Rb2TiO3 (space group Cmce), at 300 K
functional: r²SCAN
frequency at which the normalised accumulated lattice thermal conductivity reaches 50%: 44 1/cm
frequency at which the normalised accumulated lattice thermal conductivity reaches 90%: 325 1/cm

N₃WY (space group Cmcm), at 600 K
functional: r²SCAN
frequency at which the normalised accumulated lattice thermal conductivity reaches 50%: 79 1/cm
frequency at which the normalised accumulated lattice thermal conductivity reaches 90%: 249 1/cm

zeta-dimanganese nitride, at 300 K
functional: r²SCAN
remark: These force constants put the top of the spectrum at 523 cm⁻¹, where frozen waves give 577, so the fit is doubtful
frequency at which the normalised accumulated lattice thermal conductivity reaches 50%: 102 1/cm
frequency at which the normalised accumulated lattice thermal conductivity reaches 90%: 178 1/cm

Cd₃STe₂ (space group P3m1), at 300 K
functional: r²SCAN+rVV10
frequency at which the normalised accumulated lattice thermal conductivity reaches 50%: 24 1/cm
frequency at which the normalised accumulated lattice thermal conductivity reaches 90%: 63 1/cm

O₅PdSe₂ (space group C2/c), at 300 K
functional: r²SCAN+rVV10
frequency at which the normalised accumulated lattice thermal conductivity reaches 50%: 41 1/cm
frequency at which the normalised accumulated lattice thermal conductivity reaches 90%: 181 1/cm

BaLu₂O₄ (space group Fd-3m), at 300 K
functional: r²SCAN
frequency at which the normalised accumulated lattice thermal conductivity reaches 50%: 42 1/cm
frequency at which the normalised accumulated lattice thermal conductivity reaches 90%: 116 1/cm

Ba₂O₆SnZr (space group Fm-3m), at 300 K
functional: r²SCAN
frequency at which the normalised accumulated lattice thermal conductivity reaches 50%: 92 1/cm
frequency at which the normalised accumulated lattice thermal conductivity reaches 90%: 289 1/cm

Cu2CdGeSe4 (space group Pmn21), at 300 K
functional: r²SCAN
frequency at which the normalised accumulated lattice thermal conductivity reaches 50%: 27 1/cm
frequency at which the normalised accumulated lattice thermal conductivity reaches 90%: 65 1/cm